Calculated properties

formula	space group	system	method	lattice parameter a [angstrom]	c-axis lattice parameter [angstrom]	density ρ [g cm⁻³]	mean nearest-neighbour distance [angstrom]	avg. NN distance at the Al site (6 neighbors) [angstrom]
ordered Sc0.4In0.4Al0.2N	R3m	at a pressure of 20 GPa	DFT-PBEsol	3.092	37.37	6.707	2.150	2.080